Calculated properties

Si(111) with every top Si atom bearing a single Cl, etch step (*Si)3SiCl + Br2(g) → (*Si)2SiBrCl + *SiBr (Br2 breaking the Si-Si back bond), lateral cell area of 1.15 nm² by r2SCAN+rVV10 (remark: not checked against measurements) -> ΔE_ads before reaction (negative if bound) -0.20 eV
H-covered Ge(111) with one adatom bound to each topmost Ge, etch step (*Ge)GeH2F + HF(g) → *GeH + GeH2F2(g) (HF breaking the last Ge-Ge back bond), periodic slab with a lateral area of 1.25 nm² by HSE06-D3(BJ)//r2SCAN+rVV10 with a CCSD(T) cluster correction (remark: not checked against measurements) -> ΔE_ads prior to reaction (< 0 when bound) -0.35 eV, reaction energy from separated reactants to separated products 0.03 eV, energy change on forming the adsorbed products from the separated reactants -0.12 eV, energy required to desorb the volatile reaction product 0.14 eV